Calculated properties

* adsorbate-free Rh(111), Pt atom (in C8H13Pt; bonded to 7 C) of the adsorbed product of the step Pt(MeCp)Me3 → Pt(MeCp)Me2* + Me*, at a coverage of 1.01/nm²: RPBE ΔSCF on r2SCAN+rVV10 geometries (remark: not checked against measurements; the product may have lower forms; a charge-transfer final state, so the main line may lie higher; about the mean of a spin-split line; less sure for a transition metal in a compound) core-level Pt 4f7/2 binding-energy shift (relative to Pt bonded to 8 C in gaseous Pt(MeCp)Me3, after adding the adsorbate-free surface's work function) -2.32 eV
* self-trapped holes (a peroxide at charge +2) in amorphous InGaZnO4 (cooled at 270 K/ps), mean over sites at the top of the valence band: r²SCAN (remark: a learned potential made the glass; not checked against measurements, and a related check on crystals missed) trap level E<sub>t</sub> − E<sub>v</sub> (2+/0) -0.11 eV
* elementary step Al(CH<sub>3</sub>CH(CH<sub>2</sub>)CH<sub>3</sub>)(CH<sub>2</sub>CHCH<sub>2</sub>)* → CH<sub>3</sub>CH(CH<sub>2</sub>)CH<sub>3</sub>* + Al(CH<sub>2</sub>CHCH<sub>2</sub>)* on Ni<sub>2</sub>Al<sub>3</sub>(10-11) with Al termination: rev-vdW-DF2 breaking Al-C bond distance at the TS 2.80 Å, rigid-slab imaginary frequency at the first-order saddle point, given as a positive number 49 cm⁻¹, change in forward activation energy on including zero-point energy -0.02 eV
* monoclinic HfO2 (P21/c), Lu on Hf's site next to Sc on Hf's site, charge -1, spin 1/2, about C1 symmetry, nucleus: Hf with 7 O at 2.04 to 2.23 Å, 2.2 Å from the atom with the most spin: HSE06 (remark: this charge is never the stable one) site spin magnetisation (Voronoi-cell integration) -0.012 electrons, p-orbital spin population in the atom's PAW sphere -0.001 electrons, N<sub>d</sub>↑ − N<sub>d</sub>↓ in the atom's PAW sphere -0.012 electrons
* the gas-phase dissociation GeEt2Cl2 → GeEt2Cl + Cl: CCSD(T)//ωB97X-D3(BJ) (remark: not checked against measurements) bond dissociation energy at 0 K 4.33 eV
* adsorbate-free Mo(110), band of the symmetric C-H stretch of CH3 bonded to three Mo (one mode per cell) at the reacting site after the step AlMe2(OiPr) → AlMe(OiPr)* + Me*, cell area 1.1 nm²: rev-vdW-DF2 (remark: the product may have lower forms) mean internuclear distance r of the bonds taking part in the stretch 1.131 Å
* amorphous In-Ga-Zn oxide (In:Ga:Zn = 3:1:1), metal with a share of the trapped electrons at an O vacancy holding one H (charge -1; with two electrons trapped on metals): LAK on r2SCAN geometries (remark: such values missed their lab check; a learned potential made the glass; most sites may ionize in a larger cell; some sites include a lasting rearrangement of the glass; most sites are probably less stable than at charge +1) mean absolute ⁶⁷Zn quadrupolar coupling constant C_Q over 5 sites where that atom is Zn 24.2 MHz, minimum magnitude of the ⁶⁷Zn quadrupolar coupling constant C_Q over 5 sites where that atom is Zn 12.1 MHz, upper end of the range of ⁶⁷Zn C_Q magnitudes across 5 sites occupied by zinc 38.0 MHz, 1σ variation over 5 Zn sites in the unsigned ⁶⁷Zn NMR quadrupolar coupling C_Q 12.1 MHz
* subsurface interstitial N under the Ru(10-11) surface, 1.5 N atoms/nm², most stable site up to 2.15 Å deep: BEEF-vdW on rescaled rev-vdW-DF2 geometries (remark: the same calculation in rev-vdW-DF2 missed its lab check on pure metals) E<sub>abs</sub>(N) vs. NH<sub>3</sub>(g) − 3/2 H<sub>2</sub>(g) (exothermic if < 0) 1.95 eV, relative energy (on-surface nitrogen taken as zero) 2.01 eV